* Si-I, carbon-nitrogen pair (C_Si–N_Si), charge 0, spin 1/2, about C3v symmetry, nucleus: Si with 1 C at 1.90 Å and 3 Si at 2.38 to 2.41 Å, 1.9 Å from the atom with the most spin, mean of 3 alike: DD-PBE0 on HSE06 geometries (remark: sensitive to the k-mesh) atomic spin population (Voronoi partitioning) 0.010 electrons
* 4H-SiC, carbon divacancy (V_C–V_C), 4H polytype, charge +1, spin 1/2, on the hexagonal site of C and the quasi-cubic site of C, about Cs symmetry, nucleus: Si with 4 C at 1.88 to 1.92 Å, 3.09 Å from the atom with the most spin, mean of 2 alike: DD-PBE0 on HSE06 geometries atomic spin population (Voronoi partitioning) 0.006 electrons
* monoclinic HfO₂ (P2₁/c, no. 14), native hafnium interstitial (Hfᵢ), charge -1, spin 1/2, about C1 symmetry, nucleus: Hf with 7 O at 2.04 to 2.25 Å, 5.16 Å from the atom with the most spin: r2SCAN on HSE06 geometries atomic spin population (Voronoi partitioning) 0.013 electrons
* β-Si₃N₄ (P6₃/m, no. 176), oxygen-phosphorus pair (O_N–P_Si), charge -1, spin 1/2, on the N site with 3 Si at a mean 1.73 Å, about C1 symmetry, nucleus: Si with 4 N at 1.73 to 1.75 Å, 2.88 Å from the atom with the most spin: HSE06 (remark: this charge is never the stable one) atomic spin population (Voronoi partitioning) 0.016 electrons, spin-up minus spin-down s occupation in the atom's PAW sphere 0.003 electrons, p-orbital spin population in the atom's PAW sphere 0.005 electrons, N_d↑ − N_d↓ in the atom's PAW sphere 0.003 electrons
* alpha-quartz SiO₂ (P3₂21, no. 154), substitutional selenium on the oxygen site (Se_O), charge -1, spin 1/2, about C1 symmetry, nucleus: Si with 3 O at 1.67 to 1.69 Å and 1 Se at 2.43 Å, with the most spin: r2SCAN on HSE06 geometries (remark: this charge is never the stable one) atomic spin population (Voronoi partitioning) 0.469 electrons